Computed values

When SnAgF6 (P-1) is calculated with DFT-r2SCAN, the formation energy is -2.17 eV/atom.
When CsCd4As3 (P4/mmm) is calculated with derived from DFT (r2SCAN), the band gap of the r2SCAN starting point for G0W0 is 0.60 eV.